First-principles data

Compound, Space group, System, Theory, Result
Cs5KSb2, P-6m2, -, SevenNet-0 (machine-learned potential), Voigt–Reuss–Hill shear modulus 4.75 GPa; modulus of elasticity (Hill average) 12.33 GPa; C11 18.87 GPa; C12 9.23 GPa; C13 5.39 GPa; C33 15.28 GPa
ordered W0.5Mo0.5N, #187, in the NbMoN2 lattice, PET-OMat-S (machine-learned potential), Voigt–Reuss–Hill shear modulus 109.0 GPa; modulus of elasticity (Hill average) 291.3 GPa; C44 69.83 GPa; VRH Poisson's ratio 0.336; longitudinal sound speed in the polycrystalline material 6.062 km s⁻¹; polycrystalline transverse sound velocity 3.011 km s⁻¹